Q: What does r2SCAN give for an O atom (bonded to 3 Ga at 1.85 to 1.90 Å) in non-crystalline InGaZnO4 (defect-free, quenched sample 2) (remark: such values missed their lab check; a learned potential made the glass)?
A: The quadrupole coupling C_Q of ¹⁷O is 4.02 MHz and the field-gradient asymmetry η is 0.12.